Simulation summary

r2SCAN+rVV10 gives the reaction O-H* + Sb(OEt)3 → O-Sb(OEt)2* + EtOH (first ligand exchange) on α-cristobalite SiO2(101) with 4.9 single silanols per nm² (1.63 nm² cell) a Bader charge of the reacting H atom at the transition state of 0.65 e and a Bader charge of the reacting Sb atom at the transition state of 1.95 e. r2SCAN+rVV10 gives the reaction O-H* + ZrCp(NMe2)3 → O-Zr(C5H5)(NMe2)2* + HNMe2 (first ligand exchange) on hydroxylated (001) surface of monoclinic HfO₂, bearing 7.6 bridging OH groups per square nanometre (1.06 nm² simulation cell) (remark: crowded by its periodic images) a Bader charge of the reacting H atom at the transition state of 0.59 e, a Bader charge of the reacting Zr atom at the transition state of 2.38 e and a Bader charge of the reacting N atom at the transition state of -1.21 e. r2SCAN+rVV10 predicts that the reaction N-H* + HfCp(NMe2)3 → N-Hf(C5H5)(NMe2)2* + HNMe2 (HfCp(NMe2)3 = (cyclopentadienyl)tris(dimethylamido)hafnium) at a full inhibitor layer of benzenethiol (bound by PhSH + NH2* → C6H5S* + NH3; 3.4 per nm²), less one molecule per cell, on amorphous Si3N4 with 4.3 NH2 and 4.3 NH per nm² (1.16 nm² cell) (remark: one patch of a glass that a learned potential made; the slab has a lower form) has a Bader charge of the reacting H atom at the transition state of 0.48 e and a Bader charge of the reacting Hf atom at the transition state of 2.40 e.